[PBEsol, quasi-harmonic to first order] La3Si6N11 [P4bm]: mean linear thermal expansivity at room temperature calculated with the PBEsol functional = 3.3 ×10⁻⁶ K⁻¹, mean linear CTE (300–1000 K, PBEsol) = 4.6 ×10⁻⁶ K⁻¹, Grüneisen γ (PBEsol, 300 K) = 0.70, α_V B_T (300 K, PBEsol) = 1.48 MPa/K, α_a at room temperature (PBEsol) = 4 ×10⁻⁶ K⁻¹, PBEsol thermal expansion coefficient of lattice parameter b at room temperature = 4 ×10⁻⁶ K⁻¹
[PBEsol, quasi-harmonic to first order] TiCoB [Cmcm]: mean linear thermal expansivity at room temperature calculated with the PBEsol functional = 6.4 ×10⁻⁶ K⁻¹, mean linear CTE (300–1000 K, PBEsol) = 7.5 ×10⁻⁶ K⁻¹, Grüneisen γ (PBEsol, 300 K) = 1.29, α_V B_T (300 K, PBEsol) = 4.09 MPa/K